Computed values

Within HSE06, iron on the gallium site near the interface of a-Al$_2$O$_3$ on a-InGaZnO$_4$ (a-InGaZnO$_4$ side, 0.4 Å from interface 2, site with 5 O nearest neighbors) (remark: one site in one model) is found to have an integrated spin density in charge state +1 of 4 Bohr magnetons, a length of the shortest bond formed by the Fe atom, with O, charge state +1 of 1.742 Å, an IAO partial charge on Fe (charge state +1) of 1.77 e and a maximum Hirshfeld spin moment on a single atom (Fe), charge state +1 of 3.47 Bohr magnetons.
Ga at the Si site near the SiO$_2$-on-Al$_{0.25}$Ga$_{0.75}$N polar-face interfaces (6.0 Å into the a-SiO$_2$ layer from interface 1 with the (0001) metal face of Al$_{0.25}$Ga$_{0.75}$N, bonded to 4 O) was studied in HSE06 (remark: one site in one model), where its integrated spin density in charge state 0 equals 1 Bohr magnetons, its length of the shortest bond formed by the Ga atom, with O, charge state 0 equals 1.763 Å, its IAO partial charge on Ga (charge state 0) equals 1.26 e and its maximum Hirshfeld spin moment on a single atom (O), charge state 0 equals 0.66 Bohr magnetons.
Within HSE06, interstitial O near the interface of HfO2 on Si(001) (0.6 Å into the Si from interface 2, the lower (001) face of Si against HfO2, bonded to 2 Si at charge +2, bonded to 2 Si at charge 0) (remark: one site in one model) is found to have an integrated spin density in charge state +1 of 1 Bohr magnetons, a length of the shortest bond formed by the O atom, with Si, charge state +1 of 1.592 Å, an IAO partial charge on O (charge state +1) of -0.89 e and a maximum Hirshfeld spin moment on a single atom (Si), charge state +1 of 0.49 Bohr magnetons.
Within HSE06, a C vacancy near the interface of Al2O3 on 4H-SiC(0001) (1.4 Å into the 4H-SiC from interface 1, the Si face, (0001), of 4H-SiC against Al2O3, at a site bonded to 4 Si) (remark: one site in one model) is found to have an integrated spin density in charge state -2 of 0.00 Bohr magnetons and a shortest Si-Si distance across the vacancy in charge state -2 of 2.36 Å.
a Si vacancy with added 4 H near the interface of SiO2 on 4H-SiC(11-20) (Δz = 2.3 Å into 4H-SiC from interface 1) was studied in HSE06 (remark: one site in one model), where its integrated spin density in charge state 0 equals 0.00 Bohr magnetons.
Within HSE06, an O vacancy in the interfacial region of orthorhombic HfO$_2$(100) on amorphous SiO$_2$ (orthorhombic HfO$_2$, 1.8 Å from interface 1, Hf CN = 3) (remark: one site in one model; the defect moves or rebonds away from this site) is found to have an integrated spin density in charge state +2 of 0.00 Bohr magnetons and a shortest Hf-Hf distance across the vacancy in charge state +2 of 3.38 Å.
nitrogen on the oxygen site near the interface of a-SiO$_2$ on a-InGaZnO$_4$ (a-SiO$_2$ side, 5.5 Å from interface 1, site with 2 Si nearest neighbors) was studied in HSE06 (remark: one site in one model), where its integrated spin density in charge state +1 equals 0.00 Bohr magnetons, its length of the shortest bond formed by the N atom, with O, charge state +1 equals 1.550 Å and its IAO partial charge on N (charge state +1) equals -0.65 e.
Al_Mo+V_S defect complex in free-standing 2H-MoS$_2$ single layer was studied in HSE06 (remark: may be a broken-symmetry spin state; such sites, shapes and spins missed their lab check), where its net spin magnetic moment (q = +1) equals 0.0 Bohr magnetons.
an O vacancy with 2 N in place of 2 O beside it near the interface of orthorhombic Hf0.5Zr0.5O2(100) on amorphous SiO2 (0.7 Å from interface 1, on the orthorhombic Hf$_{0.5}$Zr$_{0.5}$O$_2$ side) was studied in HSE06 (remark: one site in one model; involves a charge at which two N have bonded as N2 or its anion; the defect moves or rebonds away from this site), where its integrated spin density in charge state +3 equals 1 Bohr magnetons and its maximum Hirshfeld spin moment on a single atom (N), charge state +3 equals 0.40 Bohr magnetons.
an O vacancy with added NH near the interface of SiO2 on Si(001) (model 2) (within non-crystalline SiO$_2$, 1.4 Å from interface no. 1) was studied in HSE06 (remark: one site in one model), where its integrated spin density in charge state 0 equals 0.00 Bohr magnetons.
an additional ruthenium atom in the amorphous Y$_2$Si$_2$O$_7$ matrix (charge +3 e, most stable site in each amorphous cell, cell-averaged) was studied in r2SCAN (remark: a learned potential made the glass), where its total spin moment M$_{tot}$ equals 1 Bohr magnetons.
an isolated He atom on free-standing pristine single-layer 1H-MoTe$_2$ (at the in-pore minimum) was studied in rev-vdW-DF2 on r²SCAN+rVV10 geometries, where its net spin magnetic moment μ$_s$ equals 0.00 Bohr magnetons, its μ$_{anti}$,max (PAW sphere) equals 0.66 Bohr magnetons and its largest local magnetic moment (magnitude, within the PAW sphere) equals 0.66 Bohr magnetons.
Within HSE06, an interstitial H atom near the interface of SiO$_2$ with GaN(1$\bar{1}$00) (0.1 Å inside a-SiO$_2$ from interface 1, N coordination number 1 (q = +1) and 1 (q = -1)) (remark: one site in one model; the H stays a proton, with its electrons on the stack's own atoms) is found to have an integrated spin density in charge state 0 of 1 Bohr magnetons, a length of the shortest bond formed by the H atom, with N, charge state 0 of 1.019 Å, an IAO partial charge on H (charge state 0) of 0.29 e and a maximum Hirshfeld spin moment on a single atom (Ga), charge state 0 of 0.36 Bohr magnetons.
Within HSE06, near-interface oxygen vacancy in a-HfO$_2$/a-In$_2$O$_3$ (1.0 Å from interface 1 in a-HfO$_2$, coordinated by 3 Hf and 1 In) (remark: one site in one model) is found to have an integrated spin density in charge state +1 of 1 Bohr magnetons, a shortest Hf-Hf distance across the vacancy in charge state +1 of 3.48 Å and a maximum Hirshfeld spin moment on a single atom (In), charge state +1 of 0.31 Bohr magnetons.
interstitial H near the interfaces of ZrO$_2$ on an interfacial SiO$_2$ layer on Si(001) (depth 2.4 Å in the amorphous ZrO$_2$, from interface 2 (the first interface between SiO$_2$ and ZrO$_2$), 1 O neighbours in charge state +1, 2 Zr in charge state -1) was studied in HSE06 (remark: one site in one model), where its integrated spin density in charge state +1 equals 0.00 Bohr magnetons, its length of the shortest bond formed by the H atom, with O, charge state +1 equals 0.963 Å and its IAO partial charge on H (charge state +1) equals 0.40 e.
Within HSE06, Si on Ga's site with added H near the interface of Al2O3 on cation-terminated In0.5Ga0.5As(001) (3.7 Å into In$_{0.5}$Ga$_{0.5}$As from interface 1 (cation-terminated top (001) face of In$_{0.5}$Ga$_{0.5}$As, in contact with Al$_2$O$_3$)) (remark: one site in one model) is found to have an integrated spin density in charge state 0 of 0.00 Bohr magnetons.
Within HSE06, a Si dangling bond (backed by two Si and one Ge, a model of the Pb1 centre) with added Br near the interface of SiO$_2$ on pseudomorphic Si$_{0.75}$Ge$_{0.25}$(001) with the in-plane lattice constant of Si (1.0 Å from interface 1 on the Si$_{0.75}$Ge$_{0.25}$ side) (remark: one site in one model; its depth differs with its charge) is found to have an integrated spin density in charge state 0 of 0.00 Bohr magnetons, a length of the shortest bond formed by the Br atom, with Si, charge state 0 of 2.248 Å and an IAO partial charge on Br (charge state 0) of -0.15 e.
Within HSE06, an O vacancy in the interfacial region of orthorhombic Hf$_{0.5}$Zr$_{0.5}$O$_2$(100) on amorphous Al$_2$O$_3$ (a-Al$_2$O$_3$ side, 3.9 Å from interface 2, site with 3 Al nearest neighbors) (remark: one site in one model) is found to have an integrated spin density in charge state +1 of 1 Bohr magnetons, a shortest Al-Al distance across the vacancy in charge state +1 of 2.83 Å and a maximum Hirshfeld spin moment on a single atom (Al), charge state +1 of 0.20 Bohr magnetons.
Within HSE06, an As vacancy carrying 2 added H near the interface of an Al$_2$O$_3$ layer on Ga-terminated GaAs(001) (1.7 Å into GaAs from interface 1 (cation-terminated top (001) face of GaAs, in contact with Al$_2$O$_3$)) (remark: one site in one model) is found to have an integrated spin density in charge state -3 of 0.00 Bohr magnetons.
Within HSE06, a Si dangling bond (backed by three N) with added F near the interface of Si3N4 on the polar faces of GaN (1.0 Å into the amorphous Si3N4 from interface 2, the N face, (000-1), of GaN against Si3N4) (remark: one site in one model) is found to have an integrated spin density in charge state +2 of 0.00 Bohr magnetons, a length of the shortest bond formed by the F atom, with Si, charge state +2 of 1.604 Å and an IAO partial charge on F (charge state +2) of -0.52 e.
near-interface As_Ga in the pseudomorphic In$_{0.5}$Ga$_{0.5}$As/InP(001) heterostructure (8.1 Å from interface 1 on the In$_{0.5}$Ga$_{0.5}$As side, site with 4 As neighbors) was studied in HSE06 (remark: one site in one model), where its integrated spin density in charge state +1 equals 1 Bohr magnetons, its distance from the As atom to its nearest bonded neighbour, As, charge state +1 equals 2.545 Å, its IAO partial charge on As (charge state +1) equals 0.25 e and its maximum Hirshfeld spin moment on a single atom (As), charge state +1 equals 0.16 Bohr magnetons.
Ti at the Si site with added H near the interface of a HfO$_2$/SiO$_2$ bilayer on Si$_{0.75}$Ge$_{0.25}$(001) strained to match Si (Si$_{0.75}$Ge$_{0.25}$ side, 3.2 Å from interface 1, i.e. the upper (001) face of Si$_{0.75}$Ge$_{0.25}$ meeting SiO$_2$) was studied in HSE06 (remark: one site in one model; the passivant doesn't stay bonded at the defect), where its integrated spin density in charge state +1 equals 0.00 Bohr magnetons.
H_i close to the Si(111)–Si$_3$N$_4$ boundary (4.1 Å into the Si from interface 2, bonded to 2 Si at charge +1, bonded to 1 Si at charge -1) was studied in HSE06 (remark: one site in one model), where its integrated spin density in charge state 0 equals 1 Bohr magnetons, its length of the shortest bond formed by the H atom, with Si, charge state 0 equals 1.624 Å, its IAO partial charge on H (charge state 0) equals -0.10 e and its maximum Hirshfeld spin moment on a single atom (Si), charge state 0 equals 0.24 Bohr magnetons.
O_i near the a-Al$_2$O$_3$/a-In$_3$GaZn$_2$O$_8$ interface (2.7 Å into the amorphous In3GaZn2O8 from interface 1, bonded to 1 In + 1 O + 1 Zn at charge +1, bonded to 2 Ga + 1 In at charge -2) was studied in HSE06 (remark: one site in one model; the defect moves or rebonds away from this site), where its integrated spin density in charge state 0 equals 0.00 Bohr magnetons, its length of the shortest bond formed by the O atom, with Ga, charge state 0 equals 1.862 Å and its IAO partial charge on O (charge state 0) equals -0.95 e.